Simulation summary

## diamond cubic Si [Fd-3m], interstitial Na, with the pure elements as reservoirs
r2SCAN with HSE06 band edges results
remark: a lower state may be missing; not checked against measurements
ΔH<sub>f</sub> (E<sub>F</sub> = E<sub>VBM</sub> + E<sub>g</sub>/2): 1.53 eV
q minimizing the formation energy E<sub>f</sub>(q) at E<sub>F</sub> = E<sub>g</sub>/2 above the VBM: 1 e

## β-gallium oxide [C2/m], cerium on the gallium site, Wyckoff letter i, multiplicity 4, first shell of 6 O, mean neighbour distance 2.00 Å, atoms exchanged with the pure elements
r2SCAN with HSE06 band edges results
remark: not checked against measurements
ΔH<sub>f</sub> (E<sub>F</sub> = E<sub>VBM</sub> + E<sub>g</sub>/2): -3.54 eV
q minimizing the formation energy E<sub>f</sub>(q) at E<sub>F</sub> = E<sub>g</sub>/2 above the VBM: 1 e

## zinc-blende aluminum arsenide, bromine on the arsenic site, chemical potentials referenced to the elemental phases
HSE06 results
remark: not checked against measurements
ΔH<sub>f</sub> (E<sub>F</sub> = E<sub>VBM</sub> + E<sub>g</sub>/2): 1.34 eV
q minimizing the formation energy E<sub>f</sub>(q) at E<sub>F</sub> = E<sub>g</sub>/2 above the VBM: 2 e
ΔE<sub>f</sub>(q = +2) with the Fermi energy at the VBM: -0.75 eV
ΔE<sub>f</sub>(q = +1) with the Fermi energy at the VBM: 0.89 eV
ΔE<sub>f</sub>(q = 0) with the Fermi energy at the VBM: 2.70 eV

## ScAl<sub>7</sub>N<sub>8</sub> [Cm], indium on the aluminum site, alloy with ordered site occupancy, 2a crystallographic site with 4 adjacent nitrogen atoms, 1.91 Å away on average, μ<sub>i</sub> set to the energy per atom of each pure element
HSE06 results
remark: not checked against measurements
ΔH<sub>f</sub> (E<sub>F</sub> = E<sub>VBM</sub> + E<sub>g</sub>/2): 3.39 eV
q minimizing the formation energy E<sub>f</sub>(q) at E<sub>F</sub> = E<sub>g</sub>/2 above the VBM: 0.00 e
ΔE<sub>f</sub>(q = 0) with the Fermi energy at the VBM: 3.39 eV
ΔE<sub>f</sub>(q = -1) with the Fermi energy at the VBM: 8.56 eV
ΔE<sub>f</sub>(q = -2) with the Fermi energy at the VBM: 13.75 eV

## InAl<sub>7</sub>N<sub>8</sub> [Cm], sodium on the indium site, ordered compound, μ<sub>i</sub> set to the pure elements
r2SCAN with HSE06 band edges + a polaron self-interaction correction results
remark: not checked against measurements
ΔH<sub>f</sub> (E<sub>F</sub> = E<sub>VBM</sub> + E<sub>g</sub>/2): 2.95 eV
q minimizing the formation energy E<sub>f</sub>(q) at E<sub>F</sub> = E<sub>g</sub>/2 above the VBM: -1 e

## zinc-blende gallium phosphide, vanadium on the gallium site, chemical potentials referenced to the elemental phases
r2SCAN with HSE06 band edges results
remark: not checked against measurements
ΔH<sub>f</sub> (E<sub>F</sub> = E<sub>VBM</sub> + E<sub>g</sub>/2): 0.63 eV
q minimizing the formation energy E<sub>f</sub>(q) at E<sub>F</sub> = E<sub>g</sub>/2 above the VBM: 0.00 e

## diamond-cubic germanium [Fd-3m], silver at a substitutional site, chemical potentials referenced to the elemental phases
HSE06 results
remark: an unsure finite-size correction; not checked against measurements
ΔH<sub>f</sub> (E<sub>F</sub> = E<sub>VBM</sub> + E<sub>g</sub>/2): 2.25 eV
q minimizing the formation energy E<sub>f</sub>(q) at E<sub>F</sub> = E<sub>g</sub>/2 above the VBM: -1 e
ΔE<sub>f</sub>(q = +1) with the Fermi energy at the VBM: 2.24 eV
ΔE<sub>f</sub>(q = 0) with the Fermi energy at the VBM: 2.30 eV
ΔE<sub>f</sub>(q = -1) with the Fermi energy at the VBM: 2.63 eV
ΔE<sub>f</sub>(q = -2) with the Fermi energy at the VBM: 3.24 eV

## zinc-blende GaSb [F-43m], Mo on Ga's site, with the pure elements as reservoirs
r2SCAN+rVV10 with HSE06 band edges results
remark: an unsure finite-size correction; not checked against measurements
ΔH<sub>f</sub> (E<sub>F</sub> = E<sub>VBM</sub> + E<sub>g</sub>/2): 2.93 eV
q minimizing the formation energy E<sub>f</sub>(q) at E<sub>F</sub> = E<sub>g</sub>/2 above the VBM: 0.00 e

## zinc-blende ZnSe [F-43m], gallium on the zinc site, chemical potentials referenced to the elemental phases
rev-vdW-DF2 with HSE06 band edges results
remark: not checked against measurements
ΔH<sub>f</sub> (E<sub>F</sub> = E<sub>VBM</sub> + E<sub>g</sub>/2): 0.32 eV
q minimizing the formation energy E<sub>f</sub>(q) at E<sub>F</sub> = E<sub>g</sub>/2 above the VBM: 1 e

## hexagonal lanthanum oxide, interstitial magnesium, chemical potentials referenced to the elemental phases
HSE06 results
remark: a lower state may be missing; not checked against measurements
ΔH<sub>f</sub> (E<sub>F</sub> = E<sub>VBM</sub> + E<sub>g</sub>/2): 0.51 eV
q minimizing the formation energy E<sub>f</sub>(q) at E<sub>F</sub> = E<sub>g</sub>/2 above the VBM: 2 e
ΔE<sub>f</sub>(q = +2) with the Fermi energy at the VBM: -4.76 eV

## bixbyite In2O3 [Ia-3], Na on In's site, on the 24d site with 6 O neighbours at a mean 2.19 Å, with the pure elements as reservoirs
rev-vdW-DF2 with HSE06 band edges results
remark: not checked against measurements
ΔH<sub>f</sub> (E<sub>F</sub> = E<sub>VBM</sub> + E<sub>g</sub>/2): 3.78 eV
q minimizing the formation energy E<sub>f</sub>(q) at E<sub>F</sub> = E<sub>g</sub>/2 above the VBM: 0.00 e

## Al<sub>7</sub>BN<sub>8</sub> [Cm], tungsten on the aluminum site, ordered alloy, Wyckoff 4b, NN: 4 N, d<sub>avg</sub> = 1.90 Å, Δμ<sub>i</sub> = 0 vs. pure elements
r2SCAN with HSE06 band edges results
remark: not checked against measurements
ΔH<sub>f</sub> (E<sub>F</sub> = E<sub>VBM</sub> + E<sub>g</sub>/2): 4.65 eV
q minimizing the formation energy E<sub>f</sub>(q) at E<sub>F</sub> = E<sub>g</sub>/2 above the VBM: 2 e